Calculated properties

We ran PBEsol+U on Be4ZnSe5 (R3m) and found that its cell volume per atom is 18.0 Å3/atom.
When ordered In0.5Ga0.5Sb (Cm) is calculated with PET-OMat-S+D3(BJ) (machine-learned potential), the heat of formation is -0.04 eV atom⁻¹.
When ordered CdS0.2Te0.8 (I-4) is calculated with SG4, the cell volume per atom is 32.1 Å3/atom.
We ran DFT (r2SCAN) on BiSbO3 (Pna21) (under uniaxial strain of +3% in the [100] direction) and found that its lowest zone-center optical phonon frequency (negative if imaginary) is 34.64 cm-1, its mean electronic dielectric constant ε∞ is 4.943 and its n∞ (orientational average) is 2.223.
We ran PET-MAD-S 1.6 (machine-learned potential) on ordered HgS0.5Se0.25Te0.25 (R3m) and found that its heat of formation is -0.20 eV atom⁻¹.
We ran LAK on NbZn2Ga (P4/mmm) (under uniaxial strain of -2.25% in the [100] direction) and found that its electronic density of states near the Fermi level (within about 0.2 eV) is 0.191 states/eV per atom and its Fermi-surface average of vF is 8.181 10⁵ m/s.
We ran hybrid DFT (HSE06) on TaWMoAs3 (R3) and found that its heat of formation is -0.29 eV atom⁻¹.
We ran rVV10 on lanthanum(III) sulfide (Fddd) and found that its calculated minimum direct band gap is 2.339 eV. Experimentally, La2S3 (γ, Th3P4-defect structure, I-43d) has an optical gap of 2.9 eV.
When ordered SnS0.5Se0.5Te (P3m1) (-1% biaxial strain parallel to (0001)) is calculated with r2SCAN+D3(BJ) (remark: without LO-TO splitting), the maximum zone-center phonon frequency (no LO-TO splitting) is 284 cm-1.
When NiSbO2 (C2221) (under uniaxial strain of +1% in the [100] direction) is calculated with DFT (r2SCAN), the electronic density of states near the Fermi level (within about 0.2 eV) is 0.117 states/eV per atom, the spin polarization near the Fermi level is -65.48 %, the maximum local spin moment is 1.058 μB, the strain energy is 0.361 meV atom⁻¹ and the uniaxial stress (+ tensile, − compressive) is 0.791 GPa.
When CoPt8 (I4/mmm) (+0.75% biaxial strain parallel to (001)) is calculated with DFT (r2SCAN), the net magnetic moment μ is 0.46 μ_B/atom.
We ran DFT (LDA) on NbV2Mn3Al6 (Imm2) and found that its cell volume per atom is 12.8 Å3/atom.